DFT results

YbMgC3 (C2/m) by r2SCAN meta-GGA => bulk modulus K 87 GPa